Simulation summary

Crystal & Space group & System & Theory & Remark & Result & measured \\
\hline
Ta3Cr2Mo4 & P-3m1 & - & r2SCAN meta-GGA & doubtful & DOS near EF (about ±0.2 eV) 0.559 states/eV per atom & - \\
HfPt2NiGe2 & P-4m2 & - & HSE06 hybrid DFT & - & DOS near EF (about ±0.2 eV) 0.439 states/eV per atom & - \\
SrMg2Hg6 & #71 & using the SrMg2Zn6 cell parameters & r2SCAN meta-GGA & - & DOS near EF (about ±0.2 eV) 0.358 states/eV per atom & - \\
Mg4Pd3In & #123 & ε = +2.4% along [001], all other strain components zero & optB88-vdW & - & DOS near EF (about ±0.2 eV) 0.320 states/eV per atom & - \\
Al4N3P & #160 & - & r2SCAN meta-GGA & - & DOS near EF (about ±0.2 eV) 0.088 states/eV per atom & - \\
V3W5 & #229 & - & r2SCAN meta-GGA & - & DOS near EF (about ±0.2 eV) 0.563 states/eV per atom & - \\
V5S4 & #87 & uniaxially strained by -0.5% along [001] & r2SCAN meta-GGA & - & DOS near EF (about ±0.2 eV) 0.594 states/eV per atom; strain energy per atom 0.267 meV/atom; uniaxial tensile stress (negative in compression) -1.220 GPa & - \\
hexagonal dichromium nitride & - & - & rMS-RPBEl & - & DOS near EF (about ±0.2 eV) 1.027 states/eV per atom & - \\
SrLiSn & #187 & - & DFT (PBEsol) & - & DOS near EF (about ±0.2 eV) 0.250 states/eV per atom & - \\
RhCu7 & #225 & - & WC & - & DOS near EF (about ±0.2 eV) 0.469 states/eV per atom & - \\
indium bismuthide & #129 & biaxially strained by +4.5% in the (100) plane, cell otherwise fixed & r2SCAN meta-GGA & - & DOS near EF (about ±0.2 eV) 0.312 states/eV per atom; strain energy per atom 22.42 meV/atom; average of the two in-plane principal stresses (tension taken as positive) 2.287 GPa & - \\
MnPt7 & Cmmm & - & WC & - & DOS near EF (about ±0.2 eV) 1.230 states/eV per atom; electron spin polarization in an energy window around EF 22.60 %; largest single-site spin moment (m_max) 3.506 Bohr magnetons & - \\
WMoP2Sb2 & Cm & - & r2SCAN meta-GGA & - & DOS near EF (about ±0.2 eV) 0.188 states/eV per atom & - \\
A15 V3Pt & - & - & r2SCAN meta-GGA & - & DOS near EF (about ±0.2 eV) 1.373 states/eV per atom & - \\
Ca2MgCu4Ga3 & #115 & - & HSE06 hybrid DFT & - & DOS near EF (about ±0.2 eV) 0.352 states/eV per atom & - \\
WCo4Cu & #216 & - & r2SCAN meta-GGA & - & DOS near EF (about ±0.2 eV) 0.940 states/eV per atom & - \\
Zr3S2Se2Te2 & P-3m1 & -2% biaxial strain in the (0001) plane & rev-vdW-DF2 & - & DOS near EF (about ±0.2 eV) 0.268 states/eV per atom; strain energy per atom 8.245 meV/atom; average of the two in-plane principal stresses (tension taken as positive) -2.325 GPa & - \\
CaIn2Sb & #123 & - & AM05 & - & DOS near EF (about ±0.2 eV) 0.430 states/eV per atom & - \\
TaMoN & #129 & - & HSE06 hybrid DFT & - & DOS near EF (about ±0.2 eV) 0.196 states/eV per atom & - \\
Au2CuSn4 & C2/m & +4.5% biaxial strain in the (010) plane & r2SCAN meta-GGA & - & DOS near EF (about ±0.2 eV) 0.367 states/eV per atom; average of the two in-plane principal stresses (tension taken as positive) 3.475 GPa & - \\
Nb6AgPd3 & Amm2 & - & vdW-DF2 & - & DOS near EF (about ±0.2 eV) 0.772 states/eV per atom & - \\
TaTiNi2 & #123 & - & DFT (PBEsol) & - & DOS near EF (about ±0.2 eV) 1.350 states/eV per atom; mean Fermi velocity ⟨vF⟩ 3.014 10⁵ m/s & - \\
NiAuCo3In & #187 & - & DFT (PBEsol) & - & DOS near EF (about ±0.2 eV) 1.205 states/eV per atom; electron spin polarization in an energy window around EF -67.54 %; largest single-site spin moment (m_max) 1.749 Bohr magnetons & - \\
IrCu2Ni & #139 & -1.6% (100) biaxial strain & DFT (PBEsol) & - & DOS near EF (about ±0.2 eV) 1.524 states/eV per atom; mean Fermi velocity ⟨vF⟩ 1.857 10⁵ m/s; electron spin polarization in an energy window around EF -32.82 %; largest single-site spin moment (m_max) 0.367 Bohr magnetons; strain energy per atom 3.076 meV/atom; average of the two in-plane principal stresses (tension taken as positive) -2.754 GPa & - \\
Ti2V2C3 & C2/m & - & DFT (PBEsol) & - & DOS near EF (about ±0.2 eV) 0.404 states/eV per atom & - \\
Fe3Al & Fm-3m & - & DFT (PBEsol) & - & DOS near EF (about ±0.2 eV) 0.889 states/eV per atom; mean Fermi velocity ⟨vF⟩ 2.422 10⁵ m/s; electron spin polarization in an energy window around EF -36.24 %; largest single-site spin moment (m_max) 2.337 Bohr magnetons & ordered moment 2.14 μB (ordered bcc, for Fe, Fe site with eight Fe neighbours) \\
CaAu3Ni2 & #191 & using the BaAu3Ni2 cell parameters & DFT-LDA & - & DOS near EF (about ±0.2 eV) 0.701 states/eV per atom; largest single-site spin moment (m_max) 0.000 Bohr magnetons & - \\
Y2AlCo3 & #166 & using the Y2FeCo3 cell parameters & N12 & - & DOS near EF (about ±0.2 eV) 0.955 states/eV per atom & - \\
ZrRuSi & #189 & - & HSE06 hybrid DFT & - & DOS near EF (about ±0.2 eV) 0.333 states/eV per atom & - \\
CdRuGa & #63 & using the MgRuGa cell parameters & r2SCAN meta-GGA & - & DOS near EF (about ±0.2 eV) 0.356 states/eV per atom & - \\
SrAg4Sb4 & #87 & - & HSE06 hybrid DFT & - & DOS near EF (about ±0.2 eV) 0.209 states/eV per atom & - \\
manganese tetraboride & #71 & - & r2SCAN meta-GGA & - & DOS near EF (about ±0.2 eV) 0.099 states/eV per atom; electron spin polarization in an energy window around EF -20.62 %; largest single-site spin moment (m_max) 0.712 Bohr magnetons & - \\